DFT results

crystal & symmetry & case & functional & net magnetic moment μ [μ_B/atom] \\
\hline
KFeSe2 & C2/c & -1.5% (001) biaxial strain & TASK & 0.00 \\
MgMo2O4 & Imma & - & PBEsol & 0.00 \\
IrCo3 & C2/m & - & PBEsol+SOC & 1.27 \\
Co3Ni & R-3m & - & PBEsol & 1.37 \\